We ran r²SCAN on NbFe3Al2 [C2/m] and found that its shear modulus G is 71 GPa and its Young's modulus is 179 GPa. When CeAgAs2 [P4/nmm] is calculated with r²SCAN, the ρ is 7.72 g/cm^3 and the cohesive energy is 4.03 eV per atom.